{"compound": "Cd2InAsTe2", "space_group": "Pmn21", "method": "HSE06", "calculated smallest valence-to-conduction band separation at the same k-point [eV]": 0.94, "calculated E_gap with SO coupling [eV]": 0.71}
{"compound": "orthorhombic ZnAlPSe", "space_group": "Pmn21, No. 31", "method": "HSE06", "calculated smallest valence-to-conduction band separation at the same k-point [eV]": 3.12, "calculated E_gap with SO coupling [eV]": 3.03}
{"compound": "tetragonal AgCuZnSiS4", "space_group": "I-4, No. 82", "method": "HSEsol", "calculated smallest valence-to-conduction band separation at the same k-point [eV]": 2.38, "calculated E_gap with SO coupling [eV]": 2.37, "theoretical density [g/cm3]": 4.31, "E_compound − E_competing phases [meV per atom]": 31}
{"compound": "triclinic Hf2Sn4Ta2O13", "space_group": "P1, No. 1", "method": "HSE06", "calculated smallest valence-to-conduction band separation at the same k-point [eV]": 2.62, "calculated E_gap with SO coupling [eV]": 2.22}